Computed values

[HSE06] monoclinic Ga₂O₃, Mg-Cl pair (Mg_Ga–Cl_O), charge +1, spin 1/2, on the O site with 3 Ga at a mean 1.91 Å and the Ga site with 6 O at a mean 2.00 Å, about C1 symmetry, nucleus: Ga with 6 O at 1.93 to 2.09 Å, 2.09 Å from the atom with the most spin (remark: the isotropic part lacks core polarization): gallium-69 contact hyperfine constant = -41.4 MHz, dipolar hyperfine coupling T(⁶⁹Ga) (A∥ = A_iso + 2T) = -0.39 MHz